Simulation summary

vdW-DF-cx gives As2 I2 In1 V1 (Cm) a largest on-site spin moment of 0.922 μ_B.
r²SCAN gives Cr3 F6 O4 Pb1 (Fm-3m) a largest on-site spin moment of 2.460 μ_B.